Simulation summary

Within r2SCAN, CoNiAl2 intermetallic (space group P4/mmm) is found to have a K0 of 173 GPa.
Within PBE, cubic Rb2Te is found to have a cell volume per atom of 53 Å³/atom.